DFT results

When the etch step *GeF2 + *O + HF(g) + HF(g) → *GeF2-F + *O-H + HF(g) (HF splitting its H-F bond over GeF2 and O, with a second HF as the proton's relay) on fluorinated rutile GeO2(110), with 5.6 terminal F and 5.6 bridging F per nm² (at a site with one Ge that starts bonded to O at 1.84, O at 1.84, O at 1.86, O at 1.86, F at 1.92 and F at 1.92 Å, 1.07 nm² cell) is calculated with r2SCAN+rVV10 (remark: sensitive to the slab's thickness), the Ge-F distance at the transition state (a bond that the reaction forms) is 1.81 Å, the F-H distance at the transition state (a bond that the reaction forms) is 1.01 Å, the O-H distance at the transition state (a bond that the reaction forms) is 1.29 Å, the F-H distance at the transition state (a bond that the reaction breaks, shorter of two) is 1.15 Å, the F-H distance at the transition state (a bond that the reaction breaks, longer of two) is 1.36 Å and the lower bound on the transition state's imaginary frequency is 646 cm-1. When the etch step (*Ge)2(*GeH)GeF + F(g) → (*Ge)(*GeH)GeF2 + *Ge• (F• breaking the Ge-Ge back bond) on Ge(100)-(2×1) passivated with one H per dimer atom (two per dimer) (1.28 nm² surface cell) is calculated with r2SCAN+rVV10 (remark: its electronic state is in doubt; the etchant has already bound at the start; the saddle may be that of another motion), the Ge-F distance at the transition state (a bond that the reaction forms) is 2.22 Å, the Ge-Ge distance at the transition state (a bond that the reaction breaks) is 2.59 Å and the lower bound on the transition state's imaginary frequency is 124 cm-1. When the etch step (*Ge)(*Si)(*SiH)GeH + HF(g) → (*Ge)(*Si)GeHF + *SiH2 (HF breaking the Ge-Si dimer bond) on H-terminated Si0.5Ge0.5(100)-(2×1) with one H per dimer atom (reacting Ge with initial Ge–H 1.54 Å, Ge–Si 2.40 and 2.46 Å and Ge–Ge 2.44 Å, 2.46 Å bond cleaved, 1.22 nm² supercell) is calculated with r2SCAN+rVV10 (remark: one random arrangement of the alloy), the Ge-F distance at the transition state (a bond that the reaction forms) is 2.25 Å, the Si-H distance at the transition state (a bond that the reaction forms) is 2.02 Å, the F-H distance at the transition state (a bond that the reaction breaks) is 1.02 Å, the Ge-Si distance at the transition state (a bond that the reaction breaks) is 3.32 Å and the lower bound on the transition state's imaginary frequency is 255 cm-1.